First-principles data

With LDA, we obtain for the H$_{O}$ defect (4-fold site) in HP-clinoenstatite MgSiO$_{3}$ (substitution level 1/24) (remark: doubtful: it includes the strain energy of another functional's geometry) a substitution energy of 7.89 eV.
Calculations on the Nb$_{Ta}$ defect (next to 3 Ge, 5 Si, 2 Ta and 2 Ti) in Ta$_{2}$Ti$_{6}$Si$_{5}$Ge$_{3}$ [Pm, monoclinic] (substitution level 1/4) with GGA-PBEsol yield a substitution energy of -0.23 eV.
Calculations on the Ga$_{Al}$ defect (next to 2 P and 2 Sb) in Al$_{3}$PAsSb [C222$_{1}$, orthorhombic] (substitution level 1/12) with PET-MAD-S 1.6 (machine-learned potential) yield a substitution energy of 0.23 eV.
Calculations on La substituting for Ba in Ba2OsInO6 [Fm-3m] (1 in 8) with OFR2 (remark: not the ground state; doubtful: it includes the strain energy of another functional's geometry) yield a substitution energy of -1.06 eV.
Calculations on Ge substituting for W in W2B [I4/mcm] (1 in 16) with HSE yield a substitution energy of 2.20 eV.
With GGA-PBEsol, we obtain for the Ru$_{Zn}$ defect in LN-type ZnTiO$_{3}$ (substitution level 1/8) a substitution energy of 2.00 eV.
With r²SCAN, we obtain for S substituting for As in zinc-blende InAs [F-43m] (1 in 16) (remark: doubtful) a substitution energy of -0.19 eV.
Calculations on the B$_{C}$ defect (site 1 of 6) in Ta$_{2}$Mo$_{3}$CrC$_{6}$ [P3m1, trigonal] (substitution level 1/24) with GGA-PBEsol yield a substitution energy of 1.03 eV.
With HSE, we obtain for the Cd$_{Ni}$ defect in B2 NiAl [Pm$\bar{3}$m, cubic] (substitution level 1/16) a substitution energy of 2.63 eV.
With PET-OMat-S (machine-learned potential), we obtain for the B$_{C}$ defect (next to 2 Hf and 4 V) in Hf$_{2}$VC$_{3}$ [I4/mmm, tetragonal] (substitution level 1/15) a substitution energy of 0.26 eV.
With GGA-PBEsol, we obtain for the P$_{Se}$ defect in fischesserite Ag$_{3}$AuSe$_{2}$ (substitution level 1/8) a substitution energy of 0.70 eV.
Calculations on the H$_{Li}$ defect in rhombohedral LiNbO$_{3}$ [R3c, rhombohedral] (substitution level 1/14) with SG4 yield a substitution energy of 2.19 eV.
Calculations on V substituting for Zn in stannite Cu2ZnGeS4 [I-42m] (1 in 4) with r²SCAN yield a substitution energy of 0.50 eV.
With r²SCAN, we obtain for the I$_{Br}$ defect in zincblende LiBr (substitution level 1/27) a substitution energy of 0.72 eV.
Calculations on the Ba$_{La}$ defect in LaTi$_{2}$Rh$_{2}$ [I4/mmm, tetragonal] (substitution level 1/5) with r²SCAN yield a substitution energy of 1.27 eV.
Calculations on the Na$_{V}$ defect in V [Im$\bar{3}$m, cubic] (substitution level 1/32) with HSE (remark: doubtful: it includes the strain energy of another functional's geometry) yield a substitution energy of 4.03 eV.